First-principles data

1. 4H-SiC, pair made of beryllium replacing silicon and magnesium replacing silicon (BeSi–MgSi), on the hexagonal site of Si and the hexagonal site of Si, net spin 1 μB at charge -1 and 0 μB at charge -2, in a metastable form at charge -2: HSE06 (remark: the spin is unsure) (−1/−2) charge transition level above the VBM 1.13 eV, (−1/−2) charge transition level below the CBM 2.01 eV
2. β-Si3N4, pair made of magnesium replacing silicon and interstitial hydrogen (Mg(Si)–H(i)), in its lowest form at each charge: r²SCAN (remark: the pair may not be bound; not checked against measurements) (−1/−3) charge transition level above the VBM 4.00 eV, pressure coefficient of the (-1/-3) transition level relative to the valence band maximum 12 meV/GPa, pressure derivative of the (-1/-3) level depth below the conduction-band minimum 3 meV/GPa
3. ZnO, iridium replacing zinc (IrZn), net spin 0 μB at charge +3 and 1 μB at charge +2: r²SCAN (remark: one charge would lose its carrier to a band; this method missed its lab check) (+3/+2) charge transition level above the VBM -0.05 eV, (+3/+2) charge transition level below the CBM 1.31 eV
4. Zn4SeS3 in P-43m, Si on S's site, an ordered alloy: r2SCAN with HSE06 band edges (remark: an unsure finite-size correction; the host's gap may be too narrow) (+4/+2) charge transition level above the VBM 0.52 eV, (+4/+2) charge transition level below the CBM 2.51 eV
5. O interstitial in amorphous In-Ga-Zn-O (In:Ga:Zn = 1:1:2), at a site where it rests at charge 0 as a peroxide ion, with O bonded to Ga at 1.97 Å, Ga at 2.05 Å, and O bonded to Ga at 1.92 Å, Zn at 1.95 Å: r²SCAN (remark: a learned potential made the glass; not checked against measurements, and a related check on crystals missed; one site in one model; includes a lasting rearrangement of the glass) (0/−2) charge transition level above the VBM 0.58 eV
6. added Y atom in a-SiCN:H (H content 21 at.%), mean over cells' lowest sites: HSE06 on r2SCAN geometries (remark: not checked against measurements; the glass is a bond-switching model; the guest binds to a flaw of the glass in some cells) (+3/+1) charge transition level above the VBM 1.19 eV, (+1/0) charge transition level above the VBM 2.82 eV
7. ordered Hf0.5Zr0.5O2 in Pc, pair made of scandium replacing hafnium and interstitial hydrogen (Sc(Hf)–H(i)), net spin 1 μB at charge -1 and 0 μB at charge -2: HISS (remark: one charge is never the lowest (negative U); this method missed its lab check) (−1/−2) charge transition level above the VBM 3.59 eV, (−1/−2) charge transition level below the CBM 2.91 eV
8. P_W defect in a free-standing 2H-WSe2 monolayer: r2SCAN+rVV10 (remark: such values missed their lab check) (−1/−2) charge transition level above the VBM 2.29 eV, (−1/−2) charge transition level below the CBM -0.58 eV, (-1/-2) charge transition level relative to the vacuum level -3.06 eV
9. diamond-cubic Ge in Fd-3m, Si on Ge's site next to a vacancy of Ge, net spin 0 μB at charge 0 and 1 μB at charge -1, in a metastable form at charge -1: HSE06 (remark: the spin is unsure; the pair isn't bound at some charges; depends on the cell's size) (0/−1) charge transition level above the VBM 0.22 eV, (0/−1) charge transition level below the CBM 0.57 eV
10. rhombohedral LaAlO3, chromium replacing aluminum (CrAl), in its lowest form at each charge: HSE06 (remark: not checked against measurements) (+2/+1) charge transition level above the VBM 0.45 eV
11. silver interstitial in amorphous AlN, mean over cells' lowest sites: PBEsol on r2SCAN geometries (remark: not checked against measurements; a learned potential made the glass) (+1/−1) charge transition level above the VBM 1.62 eV
12. ordered AlSb0.75As0.25 in P-43m, selenium replacing antimony (SeSb), an ordered alloy: r2SCAN+rVV10 with HSE06 band edges + a hydrogenic model with r2SCAN's band mass (remark: spin-orbit coupling matters here, and is left out; this method missed its lab check) (+1/0) charge transition level above the VBM 1.40 eV, (+1/0) charge transition level below the CBM 0.02 eV
13. InP, phosphorus interstitial (P(i)), net spin 0 μB at charge +1 and 1 μB at charge 0: HISS (remark: this method missed its lab check) (+1/0) charge transition level above the VBM 1.08 eV, (+1/0) charge transition level below the CBM 0.65 eV
14. Ga7AlAs8 in F-43m, interstitial Mo, an ordered alloy: DD-RSH-CAM (remark: a lower state may be missing; spin-orbit coupling matters here, and is left out; less sure for a partly filled d or f shell; this method missed its lab check) (+2/+1) charge transition level above the VBM 0.42 eV, (+2/+1) charge transition level below the CBM 1.29 eV, (+1/0) charge transition level above the VBM 0.91 eV, (+1/0) charge transition level below the CBM 0.80 eV
15. CN$_{4}$Si$_{2}$ in Aea2, erbium substitutional on carbon: DD-RSH-CAM (remark: the carriers may be the host's own; a charge may not be stable; this method missed its lab check; 4f levels left out) (−1/−2) charge transition level above the VBM 5.34 eV, (−1/−2) charge transition level below the CBM 2.12 eV
16. YAG (Y3Al5O12), rhenium replacing aluminum (ReAl), on the 16a site with 6 O neighbours at a mean 1.92 Å: HSE06 (remark: spin-orbit coupling matters here, and is left out; less sure for a partly filled d or f shell; the host's gap may be too narrow) (+3/+2) charge transition level above the VBM 1.38 eV, (+3/+2) charge transition level below the CBM 4.90 eV, (+2/+1) charge transition level above the VBM 2.14 eV, (+2/+1) charge transition level below the CBM 4.14 eV, (+1/0) charge transition level above the VBM 4.93 eV, (+1/0) charge transition level below the CBM 1.35 eV